CdPd$_2$ (Fd$\bar{3}$m) | DFT-r2SCAN | frequency of the lowest Γ-point optical mode (negative values denote imaginary frequencies) -42.91 cm⁻¹
In2TeSe, sheet, +2% biaxial strain in its plane | DFT-PBE | frequency of the lowest Γ-point optical mode (negative values denote imaginary frequencies) 29.83 cm⁻¹
Ni$_3$Cu$_3$In$_2$ (R$\bar{3}$m) | MACE-MPA-0 (machine-learned potential) | frequency of the lowest Γ-point optical mode (negative values denote imaginary frequencies) 52.74 cm⁻¹
ordered Zr$_{0.2}$Ti$_{0.8}$N (R$\bar{3}$m) | MACE-MPA-0 (machine-learned potential) | frequency of the lowest Γ-point optical mode (negative values denote imaginary frequencies) 111.5 cm⁻¹